## Zr3C2Bi in P63/mmc
r²SCAN results
formation energy per atom: -0.86 eV per atom

## NaGd(NH2)4 in C2/c
r²SCAN results
formation energy per atom: -0.59 eV per atom

## Ni9CuZn2 in P4/mmm
r²SCAN results
formation energy per atom: -0.05 eV per atom

## CaLaNi8B2 in P6/mmm
r²SCAN results
formation energy per atom: -0.37 eV per atom